First-principles data

ZrHfO (space group P31m, No. 157) / r2SCAN / intrinsic resistivity at 300 K: 40.9 uOhm cm
Zr9Mg3C2N10 (space group P-3m1, No. 164) / r2SCAN / intrinsic resistivity at 300 K: 19.2 uOhm cm
Ta2SrNaO6 (space group R-3, No. 148) / r2SCAN / intrinsic resistivity at 300 K: 18.4 uOhm cm
TlCu2S2 (space group I4/mmm) / r2SCAN / intrinsic resistivity at 300 K: 42.4 uOhm cm